MgGeCSe (space group No. 25) by rSCAN -> effective mass of electrons 0.35 m_0
RbAuI3 (space group No. 12) by revTPSS -> effective mass of electrons 0.32 m_0